Computed values

Q: What does hybrid DFT (HSE06) give for CoCa$_2$O$_3$ (Immm, no. 71)?
A: The Debye temperature (elastic) is 620.9 K.

Task: estimate the hybrid DFT (HSE06) result for Cu$_2$BaSi (R-3m, no. 166).
Answer: Debye temperature (elastic) 267.9 K

Task: estimate the DFT (PBEsol) result for ZnBeTe$_2$ (P3m1, no. 156).
Answer: Debye temperature (elastic) 265.0 K

Q: What does GFN1-xTB (tight binding) give for GaAl3P3N (Pmm2)?
A: The Debye temperature (elastic) is 452.1 K.

Task: estimate the DFT (PBEsol) result for ZrLu$_2$O$_5$ (C2/c, no. 15).
Answer: Debye temperature (elastic) 397.7 K

Task: estimate the DFT (PBEsol) result for InYS$_3$ (Pnma, no. 62).
Answer: Debye temperature (elastic) 222.8 K

Task: estimate the hybrid DFT (HSE06) result for AgIrHf$_2$ (P4/mmm, no. 123).
Answer: Debye temperature (elastic) 277.4 K

Q: What does DFT (PBEsol) give for Ti$_2$Ge$_5$C$_7$ (R3m, no. 160)?
A: The Debye temperature (elastic) is 602.0 K.